Simulation summary

cubic ScIrPtAl (F4̄3m), Ir-193 Moessbauer spectrometry by r2SCAN -> iridium isomer shift referenced to metallic iridium 0.46 mm/s, quadrupole splitting ΔEQ of Ir 0.00 mm/s
tetragonal Cs₄PuO₅ (I4) by r²SCAN+rVV10 -> cell volume per atom 23.4 Å³/atom
tetragonal Ba₂CuAl₄Si₃ (P4̄m2) by r2SCAN -> barium 5p occupation number per atom 5.9, mean energy of the filled barium 5p states measured from the Fermi level -13.76 eV, copper 3d occupation number per atom 9.7, mean energy of the filled copper 3d states measured from the Fermi level -3.28 eV, aluminum 3p occupation number per atom 2.3, mean energy of the filled aluminum 3p states measured from the Fermi level -3.99 eV
monoclinic CsCaPS₄ (P2₁/m) by r²SCAN+rVV10 shifted to the HSE06 gap -> optical absorption edge at 1 μm⁻¹ (direct transitions only) 4.19 eV, calculated absorption threshold measured from the band-gap energy 0.40 eV, optical absorption edge at 10 μm⁻¹ (direct transitions only) 4.61 eV, direct absorption coefficient at 589 nm 0.00 per μm, maximum theoretical PV efficiency for a 0.5-micrometer-thick absorber (direct absorption only) 0.0 %
orthorhombic Sc₆RhPd₂ (Immm) by r2SCAN -> calculated band gap 0.00 eV
P2O3F4 (Pcca) by r²SCAN+rVV10 shifted to the HSE06 gap -> refractive index for 589 nm light polarised parallel to the a-axis 1.44, index of refraction for b-polarized light (589 nm) 1.49, refractive index nc at 589 nm 1.43
rhombohedral Au₂InBi (R3̄m) by r2SCAN -> average Bader volume per Au atom 25.9 Å3, average Bader volume per In atom 19.0 Å3, average Bader volume per Bi atom 25.1 Å3
rhombohedral InSbO₃ (R3̄) by r²SCAN+rVV10 -> abs(CQ) for Sb 421 MHz, highest ν_NQR(Sb) 126 MHz, EFG tensor eigenvalue Vzz for O 8.69 ×10²¹ V/m², asymmetry parameter of the electric field gradient at O 0.92, abs(CQ) for O 5.38 MHz, highest ν_NQR(O) 1.44 MHz